Crystal & Space group & Theory & Result \\
\hline
CsBeVTe3 & P21/m & r2SCAN+rVV10 & ⟨V$_{Bader}$⟩(Cs) 38.3 Å^3; ⟨V$_{Bader}$⟩(Be) 3.1 Å^3; ⟨V$_{Bader}$⟩(V) 12.3 Å^3; ⟨V$_{Bader}$⟩(Te) 42.7 Å^3 \\
HgNiCoF6 & P-31c & r2SCAN+U & ⟨V$_{Bader}$⟩(Hg) 18.4 Å^3; ⟨V$_{Bader}$⟩(Ni) 8.8 Å^3; ⟨V$_{Bader}$⟩(Co) 9.2 Å^3; ⟨V$_{Bader}$⟩(F) 13.6 Å^3 \\